Computed values

PET-OMat-S+D3(BJ) (machine-learned potential) gives trigonal RbLiSnCl6 (rubidium lithium tin chloride) in P312 (+1.6% biaxial strain in the (0001) plane, other dimensions held) a frequency of the lowest Γ-point optical mode (negative values denote imaginary frequencies) of 44.00 cm-1.
HSEsol gives tetragonal intermetallic WNi3In2 in P4/mmm a frequency of the lowest Γ-point optical mode (negative values denote imaginary frequencies) of 88.16 cm-1.
PET-OMat-S (machine-learned potential) predicts that tetragonal intermetallic TaTiMoRh in P4mm has a frequency of the lowest Γ-point optical mode (negative values denote imaginary frequencies) of 111.9 cm-1.
SevenNet-l3i5 (machine-learned potential) predicts that rhombohedral barium hexafluoroiridate(IV) (BaIrF6) in R-3m (+1.5% biaxial strain in the (11-20) plane) has a frequency of the lowest Γ-point optical mode (negative values denote imaginary frequencies) of 19.52 cm-1.
HISS gives trigonal Ge3Si2C in P3m1 a frequency of the lowest Γ-point optical mode (negative values denote imaginary frequencies) of 81.57 cm-1.
DFT (r2SCAN) predicts that orthorhombic intermetallic PdAg5 in Cmmm (+1.6% biaxial strain in the (100) plane) has a frequency of the lowest Γ-point optical mode (negative values denote imaginary frequencies) of 86.82 cm-1.
HISS+SOC predicts that CsRbOsO4 in I-4 has a frequency of the lowest Γ-point optical mode (negative values denote imaginary frequencies) of 55.58 cm-1.
DFT (r2SCAN) gives MgLaAg2Zn2 in P-3m1 a frequency of the lowest Γ-point optical mode (negative values denote imaginary frequencies) of 53.13 cm-1.
hybrid DFT (HSE06) gives monoclinic In2Al3GaAs4P2 in Cm (at 1 GPa) a frequency of the lowest Γ-point optical mode (negative values denote imaginary frequencies) of 42.79 cm-1.
hybrid DFT (HSE06) gives trigonal intermetallic V5Mo in P-3m1 (+2.4% biaxial strain in the (0001) plane, other dimensions held) a frequency of the lowest Γ-point optical mode (negative values denote imaginary frequencies) of 122.5 cm-1.
DFT (PBEsol) predicts that tetragonal RbMg4Sb3 (rubidium magnesium antimonide) in P4/mmm has a frequency of the lowest Γ-point optical mode (negative values denote imaginary frequencies) of 40.93 cm-1.
HISS predicts that tetragonal intermetallic Y3RuZn2 in P4/mmm has a frequency of the lowest Γ-point optical mode (negative values denote imaginary frequencies) of 82.49 cm-1.
MACE-MPA-0 (machine-learned potential) predicts that Ge2O3 in P21/c has a frequency of the lowest Γ-point optical mode (negative values denote imaginary frequencies) of 83.01 cm-1.
DFT (r2SCAN) gives monoclinic SnGe4Se2Te3 in Cm a frequency of the lowest Γ-point optical mode (negative values denote imaginary frequencies) of 40.09 cm-1.
PET-OMat-S (machine-learned potential) gives tetragonal Na2CuAsS4 in I-42m a frequency of the lowest Γ-point optical mode (negative values denote imaginary frequencies) of 73.20 cm-1.
SevenNet-0 (machine-learned potential) predicts that orthorhombic LaSc2AlN4 (lanthanum scandium aluminum nitride) in Pmmm has a frequency of the lowest Γ-point optical mode (negative values denote imaginary frequencies) of -260.8 cm-1.
BEEF-vdW gives orthorhombic PdAgO2 (palladium silver oxide) in Pmmm (+1% biaxial strain in the (001) plane) a frequency of the lowest Γ-point optical mode (negative values denote imaginary frequencies) of 104.9 cm-1.
DFT (r2SCAN) gives hexagonal Cs4Na2AsP in P-6m2 a frequency of the lowest Γ-point optical mode (negative values denote imaginary frequencies) of 30.46 cm-1.
DFT (r2SCAN) gives rhombohedral Ge3C in R-3m (+2.4% biaxial strain in the (0001) plane, other dimensions held) a frequency of the lowest Γ-point optical mode (negative values denote imaginary frequencies) of 58.53 cm-1.
DFT (r2SCAN) gives tetragonal BaNi2P2 (barium nickel phosphide) in I4/mmm (at 1.5 GPa) a frequency of the lowest Γ-point optical mode (negative values denote imaginary frequencies) of 101.4 cm-1.
DFT (PBEsol) gives hexagonal intermetallic CaLiAl in P-62m a frequency of the lowest Γ-point optical mode (negative values denote imaginary frequencies) of 63.51 cm-1.
DFT (PBEsol) gives cubic intermetallic MgHfCuZn in F-43m a frequency of the lowest Γ-point optical mode (negative values denote imaginary frequencies) of 128.6 cm-1, an EPC constant λ of 0.308 and a mean free path of electrons at 300 K of 8.935 nm.
DFT (PBEsol) gives orthorhombic Sr2PtO4 (strontium platinum oxide) in Cmmm a frequency of the lowest Γ-point optical mode (negative values denote imaginary frequencies) of 85.24 cm-1.
SevenNet-l3i5 (machine-learned potential) gives tetragonal intermetallic Hf5Cd in P4/mmm (+2% uniaxial strain along [100]) a frequency of the lowest Γ-point optical mode (negative values denote imaginary frequencies) of 39.47 cm-1.